Relaxed structures from a DFT study of interstitial N at the threading mixed (a+c) dislocation in GaN (P63mc)

They can include metastable forms and reference structures, such as a clean host or a free molecule. Learned potentials proposed many of the starting structures, and made any amorphous part.

The defect in the dipole's cell (Ga336N337, net moment 1 μB), relaxed in r2SCAN:
673
Lattice="19.2073 -19.3712 2.4399 18.9034 19.3712 -3.2153 0 0 10.3674" pbc="T T T"
N 21.721 9.213 -1.77
N 16.996 11.977 -1.839
N 23.352 11.993 -1.785
N 20.195 11.978 -1.741
N 15.577 14.828 -1.744
N 18.781 14.76 -1.629
N 21.949 14.76 -1.621
Ga 28.044 7.449 -1.512
Ga 13.714 10.118 -1.537
Ga 15.307 7.272 -1.372
Ga 26.457 10.162 -1.371
N 20.646 17.537 -1.411
N 17.473 17.569 -1.408
Ga 16.916 10.103 -1.257
Ga 15.397 12.932 -1.277
Ga 24.916 7.426 -1.203
Ga 23.31 10.157 -1.174
Ga 24.951 12.916 -1.179
Ga 26.617 4.721 -1.136
Ga 18.555 7.342 -1.134
Ga 21.761 7.387 -1.083
Ga 20.13 10.127 -1.137
Ga 18.608 12.892 -1.102
Ga 21.795 12.905 -1.075
Ga 17.221 15.692 -0.964
Ga 20.331 4.612 -0.915
Ga 23.502 4.654 -0.945
Ga 20.397 15.672 -0.916
Ga 28.581 2.094 -0.81
Ga 25.428 1.937 -0.713
Ga 19.1 18.452 -0.69
Ga 35.334 0.967 -0.612
Ga 32.197 1.254 -0.608
Ga 19.128 1.823 -0.63
Ga 22.281 1.872 -0.644
Ga 30.294 -0.52 -0.509
Ga 27.269 -0.738 -0.378
N 32.566 4.778 -0.376
Ga 24.172 -0.875 -0.348
N 7.082 4.646 -0.276
Ga 12.846 0.539 -0.126
Ga 34.167 3.778 -0.112
N 10.355 4.579 -0.107
N 8.864 7.402 -0.061
Ga 9.883 0.843 0.035
Ga 6.736 0.915 0.046
Ga 29.166 -3.311 0.096
Ga 3.574 0.921 0.062
N 10.53 10.211 0.099
N 12.122 7.322 0.228
Ga 16.78 -3.801 0.311
Ga 5.447 3.699 0.269
Ga 8.655 3.668 0.336
N 29.552 4.799 0.26
N 13.721 4.404 0.411
N 27.982 7.471 0.428
N 13.748 10.142 0.439
N 31.739 -4.502 0.543
Ga 7.211 6.474 0.455
Ga 11.927 3.576 0.562
Ga 10.428 6.416 0.645
N 15.338 7.267 0.601
N 26.411 10.184 0.573
N 12.201 -4.773 0.724
Ga 31.185 4.075 0.711
N 24.893 7.42 0.742
N 16.933 10.109 0.71
N 15.414 12.953 0.695
Ga 15.395 -6.59 0.829
Ga 31.392 -6.41 0.79
N 26.59 4.694 0.806
N 18.57 7.324 0.829
N 20.127 10.131 0.82
N 23.286 10.167 0.776
N 24.905 12.948 0.77
N 10.646 -7.438 0.883
N 17.126 4.498 0.928
Ga 29.608 6.604 0.879
N 21.761 7.375 0.87
Ga 12.086 9.201 0.877
N 18.6 12.912 0.858
N 21.767 12.928 0.878
N 33.497 -1.671 1.044
N 20.356 4.58 1.045
N 23.514 4.627 1.006
Ga 13.675 6.284 1.026
N 17.204 15.726 0.999
N 20.361 15.707 1.04
N 28.634 2.013 1.14
Ga 28.023 9.273 1.059
Ga 13.758 11.992 1.115
N 7.558 -7.388 1.237
Ga 13.843 -4.063 1.184
N 25.469 1.89 1.246
Ga 15.298 9.149 1.208
Ga 12.278 -6.585 1.333
N 9.23 -4.666 1.269
N 35.362 1.026 1.347
N 32.236 1.323 1.331
N 16.001 1.637 1.349
N 19.155 1.78 1.329
N 22.313 1.838 1.313
Ga 26.504 6.535 1.309
Ga 24.886 9.249 1.342
N 19.064 18.494 1.265
Ga 33.278 -3.538 1.41
N 30.276 -0.524 1.416
Ga 28.191 3.841 1.396
Ga 16.959 6.39 1.411
Ga 18.526 9.189 1.417
Ga 16.971 11.962 1.38
Ga 23.355 11.99 1.449
Ga 10.696 -9.241 1.497
N 6.173 -4.607 1.502
Ga 23.373 6.482 1.517
Ga 21.728 9.222 1.461
Ga 20.181 11.97 1.487
Ga 15.57 14.777 1.479
N 11.201 -1.985 1.563
N 21.055 -0.962 1.647
N 24.203 -0.914 1.605
N 27.315 -0.81 1.572
Ga 15.596 3.51 1.584
Ga 20.194 6.447 1.551
Ga 18.758 14.74 1.596
Ga 21.932 14.745 1.61
N 8.063 -1.848 1.688
N 14.754 -1.366 1.7
N 17.886 -1.057 1.715
Ga 18.805 3.65 1.742
Ga 25.128 3.744 1.672
Ga 9.17 -6.505 1.781
Ga 10.834 -3.823 1.85
N 4.907 -1.83 1.77
Ga 35.155 -0.854 1.77
N 12.827 0.571 1.803
Ga 21.99 3.7 1.762
N 34.142 3.859 1.822
Ga 17.457 17.538 1.816
Ga 20.623 17.515 1.817
N 22.988 -3.708 1.919
N 26.152 -3.662 1.934
Ga 32.094 -0.606 1.889
N 19.85 -3.75 2.007
N 29.283 -3.473 1.987
N 3.601 0.945 2.017
N 6.761 0.943 2
N 9.898 0.885 1.986
Ga 23.949 0.959 2.026
Ga 27.127 1.061 1.969
Ga 30.345 1.457 2.007
N 23.072 -14.723 2.128
N 24.805 -6.459 2.148
Ga 7.777 -3.707 2.139
Ga 17.658 0.829 2.098
Ga 20.791 0.912 2.067
Ga 33.846 2.005 2.135
N 19.901 -14.723 2.198
N 21.613 -6.49 2.175
N 16.758 -3.884 2.247
Ga 14.648 0.577 2.247
N 5.473 3.723 2.226
N 21.63 -11.981 2.27
N 24.829 -11.965 2.251
N 23.266 -9.227 2.252
N 26.488 -9.193 2.312
N 28.057 -6.39 2.295
Ga 4.65 -3.69 2.265
Ga 25.842 -1.779 2.335
Ga 28.987 -1.634 2.314
N 8.687 3.703 2.298
N 16.782 -14.661 2.39
N 18.474 -11.972 2.433
N 20.09 -9.25 2.354
N 18.467 -6.541 2.364
Ga 19.535 -1.884 2.428
Ga 22.687 -1.836 2.362
Ga 12.875 -1.4 2.404
Ga 9.709 -1.001 2.388
N 7.233 6.491 2.415
Ga 19.612 -18.452 2.541
Ga 16.38 -2.038 2.528
Ga 3.36 -0.921 2.502
Ga 6.529 -0.927 2.458
N 11.96 3.6 2.521
N 31.066 3.761 2.526
N 16.935 -9.26 2.616
Ga 24.618 -4.581 2.636
N 10.464 6.434 2.612
Ga 21.479 -15.683 2.732
Ga 21.463 -4.624 2.673
Ga 27.864 -4.468 2.72
Ga 11.562 1.703 2.717
Ga 2.051 1.848 2.745
Ga 8.387 1.821 2.73
Ga 5.218 1.854 2.719
Ga 18.337 -15.679 2.846
N 15.335 -11.94 2.752
Ga 23.23 -7.372 2.828
N 15.337 -6.563 2.768
N 31.405 -6.371 2.761
Ga 18.373 -4.687 2.849
N 29.546 6.54 2.817
Ga 20.063 -12.921 2.944
Ga 23.224 -12.905 2.854
Ga 21.695 -10.154 2.933
Ga 24.875 -10.12 2.905
Ga 20.082 -7.413 2.942
Ga 26.439 -7.316 2.875
Ga 7.101 4.618 2.946
Ga 32.672 4.681 2.87
N 12.119 9.199 2.85
Ga 28.085 -10.106 3.033
N 13.787 -9.242 3.009
N 13.724 -3.779 3.002
N 13.735 6.298 3.004
N 27.973 9.243 2.999
Ga 18.55 -10.166 3.116
Ga 29.674 -7.27 3.14
Ga 10.36 4.535 3.105
N 13.742 12.052 3.079
Ga 16.938 -12.89 3.18
N 12.205 -11.897 3.198
Ga 16.964 -7.444 3.23
Ga 8.848 7.383 3.155
N 15.319 9.163 3.179
N 12.215 -6.528 3.272
Ga 15.311 -4.725 3.325
N 33.256 -3.536 3.347
N 28.095 3.744 3.336
N 26.449 6.489 3.252
N 24.857 9.232 3.288
Ga 10.482 10.19 3.314
N 16.978 11.985 3.346
Ga 15.413 -10.148 3.446
N 10.639 -9.208 3.439
N 16.982 6.376 3.376
Ga 12.08 7.299 3.437
N 18.537 9.189 3.378
N 21.72 9.213 3.414
N 20.189 11.979 3.444
N 23.35 11.993 3.399
N 15.563 14.823 3.437
Ga 31.622 -4.57 3.478
N 15.535 3.52 3.523
Ga 29.698 4.744 3.504
N 20.183 6.425 3.507
N 23.34 6.45 3.467
Ga 13.83 -12.807 3.595
N 25.065 3.687 3.618
Ga 13.757 4.418 3.646
N 18.772 14.762 3.557
N 21.947 14.76 3.564
Ga 13.839 -7.448 3.668
N 9.11 -6.463 3.724
N 35.132 -0.816 3.724
N 18.764 3.62 3.7
N 21.942 3.658 3.715
Ga 28.044 7.448 3.672
Ga 13.688 10.15 3.656
N 10.738 -3.738 3.785
N 32.091 -0.592 3.827
Ga 15.3 7.282 3.813
Ga 26.456 10.162 3.813
N 20.647 17.536 3.773
N 17.473 17.57 3.777
Ga 12.267 -10.11 3.868
N 27.076 0.988 3.928
N 30.29 1.345 3.949
Ga 16.909 10.108 3.928
Ga 15.368 12.93 3.915
Ga 12.351 -4.729 3.971
N 17.612 0.789 4.048
N 20.74 0.863 4.02
N 23.893 0.903 3.982
Ga 26.619 4.717 4.049
Ga 24.916 7.424 3.98
Ga 20.127 10.128 4.048
Ga 23.309 10.157 4.01
Ga 24.95 12.915 4.005
Ga 10.712 -7.418 4.128
N 7.71 -3.657 4.084
N 33.845 2.082 4.085
Ga 17.082 4.552 4.141
Ga 18.553 7.345 4.05
Ga 21.761 7.386 4.101
Ga 18.599 12.892 4.083
Ga 21.792 12.905 4.109
N 4.599 -3.649 4.216
N 14.612 0.549 4.18
Ga 23.506 4.65 4.239
Ga 17.221 15.697 4.24
N 22.643 -1.888 4.316
N 25.808 -1.838 4.292
N 28.961 -1.75 4.277
Ga 33.494 -1.721 4.27
N 12.821 -1.324 4.34
N 9.65 -0.948 4.347
Ga 20.332 4.611 4.269
Ga 20.394 15.672 4.271
N 19.488 -1.939 4.382
N 6.472 -0.88 4.414
Ga 28.592 2.088 4.376
N 19.638 -18.421 4.497
Ga 7.585 -7.387 4.479
Ga 9.261 -4.692 4.513
N 16.379 -2.116 4.478
N 3.312 -0.879 4.457
Ga 22.29 1.869 4.54
Ga 25.446 1.92 4.473
Ga 19.103 18.454 4.496
N 21.42 -4.666 4.624
N 24.608 -4.619 4.595
Ga 35.346 0.974 4.572
Ga 32.202 1.252 4.566
Ga 15.98 1.713 4.572
Ga 19.131 1.823 4.554
N 21.497 -15.66 4.685
Ga 6.168 -4.623 4.739
N 27.876 -4.546 4.702
Ga 30.312 -0.521 4.677
N 11.5 1.788 4.675
N 2.005 1.89 4.698
N 5.175 1.895 4.674
N 8.349 1.871 4.687
N 18.345 -15.645 4.795
N 23.234 -12.889 4.808
N 23.209 -7.388 4.783
N 26.437 -7.341 4.841
N 18.299 -4.744 4.793
Ga 11.149 -2.072 4.797
Ga 24.197 -0.883 4.834
Ga 27.335 -0.799 4.805
N 32.57 4.781 4.807
N 20.056 -12.904 4.893
N 21.68 -10.152 4.884
N 24.879 -10.12 4.863
N 20.037 -7.433 4.889
Ga 8.033 -1.881 4.915
Ga 14.728 -1.284 4.938
Ga 17.871 -0.996 4.937
Ga 21.04 -0.924 4.874
N 7.083 4.646 4.908
N 28.106 -10.113 5
Ga 4.881 -1.852 4.999
N 16.91 -12.867 5.121
N 18.515 -10.166 5.06
N 29.7 -7.305 5.106
Ga 22.984 -3.674 5.147
Ga 12.847 0.54 5.057
Ga 34.169 3.779 5.071
N 10.356 4.58 5.077
N 8.863 7.403 5.123
N 16.896 -7.475 5.173
Ga 19.845 -3.71 5.24
Ga 26.178 -3.624 5.152
Ga 9.884 0.844 5.219
Ga 3.577 0.922 5.246
Ga 6.738 0.915 5.23
Ga 18.098 -17.508 5.256
N 15.194 -4.816 5.262
N 31.255 -4.44 5.324
Ga 29.446 -3.546 5.313
N 10.525 10.215 5.29
Ga 19.954 -14.757 5.432
Ga 23.108 -14.749 5.357
N 15.357 -10.164 5.387
Ga 21.614 -6.462 5.407
Ga 24.789 -6.428 5.374
N 29.552 4.801 5.443
N 12.121 7.327 5.412
N 13.765 -12.846 5.534
Ga 21.66 -11.991 5.503
Ga 24.838 -11.973 5.477
Ga 23.272 -9.214 5.482
Ga 26.47 -9.186 5.532
Ga 28.01 -6.372 5.508
Ga 16.783 -3.8 5.494
Ga 5.448 3.7 5.453
Ga 8.656 3.668 5.52
Ga 16.857 -14.713 5.63
Ga 20.117 -9.241 5.591
N 13.764 -7.483 5.608
Ga 18.489 -6.512 5.605
N 13.721 4.407 5.595
Ga 7.212 6.475 5.639
N 27.981 7.472 5.612
N 13.727 10.182 5.623
Ga 18.526 -11.99 5.672
Ga 11.928 3.577 5.746
N 12.204 -10.139 5.807
Ga 10.429 6.418 5.828
N 15.332 7.28 5.784
N 26.41 10.185 5.757
Ga 16.983 -9.27 5.858
Ga 31.265 -6.339 5.907
N 12.202 -4.773 5.908
Ga 31.188 4.084 5.892
N 24.892 7.42 5.926
N 16.927 10.118 5.892
N 15.391 12.962 5.877
Ga 15.401 -11.976 5.994
Ga 15.396 -6.59 6.013
N 26.59 4.694 5.99
N 18.568 7.328 6.012
N 20.123 10.133 6.004
N 23.284 10.168 5.959
N 18.588 12.914 6.041
N 24.903 12.948 5.954
N 10.645 -7.439 6.066
N 17.124 4.503 6.111
Ga 29.607 6.606 6.063
N 21.761 7.375 6.054
Ga 12.085 9.208 6.061
N 21.762 12.929 6.062
N 33.512 -1.632 6.223
N 20.356 4.581 6.228
N 23.515 4.627 6.189
Ga 13.675 6.289 6.21
Ga 28.022 9.274 6.242
N 17.154 15.72 6.191
N 20.344 15.705 6.224
Ga 13.845 -9.273 6.253
N 28.642 2.014 6.327
Ga 13.703 12.066 6.273
Ga 12.274 -11.936 6.441
N 7.557 -7.388 6.421
Ga 13.843 -4.064 6.367
N 25.475 1.886 6.429
Ga 15.286 9.169 6.386
N 19.05 18.491 6.449
Ga 12.277 -6.586 6.517
N 9.23 -4.667 6.452
Ga 33.308 -3.497 6.549
N 35.367 1.032 6.532
N 32.239 1.336 6.508
N 16.002 1.639 6.532
N 19.156 1.781 6.512
N 22.317 1.838 6.496
Ga 26.503 6.536 6.492
Ga 24.885 9.25 6.526
N 30.295 -0.525 6.601
Ga 28.192 3.842 6.579
Ga 16.956 6.396 6.593
Ga 18.521 9.194 6.6
Ga 21.725 9.224 6.645
Ga 16.953 11.973 6.563
Ga 23.352 11.991 6.633
Ga 15.457 14.79 6.649
Ga 10.695 -9.242 6.681
N 6.172 -4.608 6.686
N 11.201 -1.985 6.747
N 27.334 -0.83 6.748
Ga 20.192 6.448 6.734
Ga 23.372 6.482 6.7
Ga 20.174 11.973 6.67
N 21.06 -0.962 6.83
N 24.214 -0.915 6.787
Ga 15.596 3.511 6.768
Ga 18.729 14.742 6.779
Ga 21.922 14.746 6.793
N 8.063 -1.848 6.872
N 14.756 -1.365 6.884
N 17.889 -1.057 6.898
Ga 18.804 3.651 6.924
Ga 21.991 3.701 6.945
Ga 25.129 3.743 6.853
Ga 9.17 -6.505 6.965
Ga 10.834 -3.823 7.034
N 4.907 -1.83 6.954
Ga 35.169 -0.842 6.972
N 12.828 0.571 6.986
N 34.143 3.863 7.005
Ga 17.435 17.533 7
Ga 20.613 17.514 7
N 23.005 -3.706 7.102
N 26.197 -3.658 7.112
Ga 32.109 -0.578 7.084
Ga 27.134 1.055 7.142
N 18.054 -17.458 7.211
N 19.857 -3.749 7.19
N 3.602 0.945 7.201
N 6.762 0.943 7.184
N 9.898 0.885 7.17
Ga 20.792 0.912 7.25
Ga 23.952 0.958 7.209
Ga 30.357 1.483 7.202
N 23.073 -14.722 7.312
N 24.81 -6.457 7.332
Ga 7.776 -3.707 7.323
N 29.443 -3.528 7.273
Ga 17.659 0.83 7.282
Ga 33.849 2.011 7.32
N 19.903 -14.722 7.381
N 24.829 -11.964 7.435
N 23.267 -9.224 7.436
N 21.616 -6.488 7.359
N 16.761 -3.883 7.43
Ga 4.649 -3.69 7.45
Ga 14.649 0.577 7.431
N 5.474 3.724 7.41
N 21.631 -11.98 7.453
N 20.091 -9.249 7.538
N 26.487 -9.192 7.495
N 18.468 -6.541 7.548
N 28.053 -6.394 7.476
Ga 22.692 -1.835 7.543
Ga 25.847 -1.776 7.521
Ga 28.997 -1.621 7.469
N 8.688 3.703 7.482
N 16.784 -14.661 7.574
N 18.475 -11.971 7.616
Ga 19.538 -1.884 7.611
Ga 12.875 -1.4 7.588
Ga 9.709 -1.001 7.572
Ga 6.529 -0.927 7.642
N 7.237 6.496 7.6
Ga 19.618 -18.449 7.725
Ga 16.381 -2.037 7.711
Ga 3.361 -0.921 7.687
N 11.961 3.6 7.705
N 31.064 3.759 7.705
N 16.936 -9.259 7.8
Ga 24.634 -4.579 7.814
N 10.465 6.435 7.795
Ga 21.48 -15.682 7.915
N 15.336 -11.939 7.936
N 31.331 -6.285 7.879
Ga 21.472 -4.623 7.855
Ga 27.854 -4.488 7.901
Ga 11.563 1.702 7.9
Ga 2.053 1.849 7.929
Ga 8.387 1.822 7.914
Ga 5.218 1.855 7.903
Ga 18.34 -15.677 8.03
Ga 23.225 -12.904 8.038
Ga 23.232 -7.369 8.013
N 15.338 -6.562 7.951
Ga 18.377 -4.686 8.032
N 29.546 6.54 8.001
N 12.125 9.197 8.034
Ga 20.064 -12.919 8.127
Ga 21.696 -10.153 8.117
Ga 24.875 -10.119 8.089
Ga 20.084 -7.412 8.125
Ga 26.439 -7.318 8.067
Ga 7.103 4.621 8.129
Ga 32.671 4.68 8.055
Ga 28.084 -10.105 8.219
N 13.787 -9.242 8.193
Ga 31.117 -4.339 8.233
N 13.724 -3.779 8.184
N 13.736 6.295 8.188
N 27.974 9.243 8.183
Ga 18.551 -10.166 8.299
Ga 29.68 -7.26 8.322
Ga 10.36 4.536 8.289
Ga 8.853 7.39 8.339
N 13.802 11.993 8.251
Ga 16.939 -12.889 8.363
N 12.205 -11.896 8.382
Ga 16.965 -7.443 8.414
N 33.124 -3.557 8.44
N 26.449 6.492 8.436
N 15.337 9.143 8.357
N 12.215 -6.528 8.456
Ga 15.313 -4.724 8.508
N 28.094 3.751 8.517
N 24.858 9.233 8.472
Ga 10.497 10.207 8.497
Ga 15.413 -10.146 8.63
N 10.639 -9.207 8.622
N 16.987 6.369 8.558
Ga 12.08 7.297 8.621
N 18.542 9.186 8.561
N 15.535 3.519 8.707
Ga 29.698 4.745 8.689
N 20.184 6.424 8.691
N 23.339 6.452 8.65
Ga 13.832 -12.805 8.779
N 25.059 3.696 8.798
Ga 13.755 4.415 8.829
Ga 13.839 -7.448 8.852
N 9.109 -6.463 8.908
N 35.1 -0.829 8.919
N 18.764 3.619 8.883
N 21.94 3.659 8.898
N 10.737 -3.738 8.969
N 32.076 -0.576 9.016
Ga 12.267 -10.109 9.051
N 27.048 1.02 9.098
N 30.284 1.358 9.139
Ga 12.351 -4.728 9.154
N 17.609 0.789 9.231
N 20.735 0.863 9.203
N 23.882 0.909 9.164
Ga 10.712 -7.418 9.311
N 7.708 -3.657 9.268
N 33.839 2.085 9.269
Ga 17.083 4.549 9.325
N 4.593 -3.65 9.4
Ga 33.435 -1.764 9.442
N 28.859 -1.639 9.404
N 14.61 0.549 9.364
N 22.627 -1.888 9.497
N 25.774 -1.827 9.474
N 12.819 -1.325 9.523
N 9.648 -0.948 9.531
N 19.481 -1.94 9.565
N 3.306 -0.88 9.641
N 6.469 -0.881 9.598
N 19.64 -18.42 9.681
Ga 7.583 -7.387 9.662
Ga 9.259 -4.692 9.697
N 16.376 -2.117 9.661
N 21.408 -4.668 9.805
N 24.573 -4.622 9.769
N 27.782 -4.527 9.848
Ga 15.978 1.713 9.755
N 21.499 -15.659 9.869
Ga 6.164 -4.622 9.922
N 11.499 1.787 9.858
N 2.001 1.888 9.882
N 5.173 1.894 9.857
N 8.347 1.87 9.87
N 18.347 -15.643 9.979
N 23.236 -12.888 9.992
N 24.884 -10.115 10.047
N 23.211 -7.389 9.967
N 26.455 -7.329 10.031
N 18.294 -4.746 9.976
Ga 11.148 -2.072 9.981
N 20.057 -12.903 10.077
N 21.682 -10.152 10.068
N 20.037 -7.434 10.072
N 30.962 -3.822 10.06
Ga 8.031 -1.881 10.098
Ga 14.726 -1.285 10.121
Ga 17.866 -0.996 10.121
Ga 21.03 -0.923 10.058
N 18.516 -10.166 10.244
N 28.117 -10.098 10.186
Ga 4.876 -1.852 10.182
N 16.91 -12.866 10.305
N 29.756 -7.25 10.307
Ga 22.964 -3.674 10.332
Ga 26.114 -3.617 10.344
Ga 18.102 -17.504 10.443
N 16.895 -7.476 10.356
N 15.192 -4.817 10.445
Ga 19.837 -3.711 10.424
Ga 23.109 -14.748 10.541
Ga 19.956 -14.756 10.616
N 15.357 -10.165 10.571
Ga 21.614 -6.463 10.59
Ga 24.792 -6.426 10.557
N 13.764 -12.848 10.719
Ga 21.661 -11.99 10.686
Ga 24.841 -11.97 10.661
Ga 23.274 -9.214 10.666
Ga 26.477 -9.176 10.718
Ga 28.03 -6.331 10.698
Ga 16.858 -14.711 10.814
Ga 20.117 -9.241 10.774
N 13.764 -7.483 10.792
Ga 18.489 -6.513 10.789
Ga 18.526 -11.99 10.855
N 12.205 -10.139 10.99
Ga 16.983 -9.271 11.041
Ga 15.401 -11.977 11.178
Ga 13.845 -9.273 11.437
Ga 12.274 -11.935 11.625
N 18.047 -17.462 12.396
